orthorhombic Fr2CdTe2 (francium cadmium telluride) in Ibam | PET-MAD-S 1.6 (machine-learned potential) | lowest Γ-point phonon frequency excluding acoustic modes (imaginary reported as negative) 27.96 cm⁻¹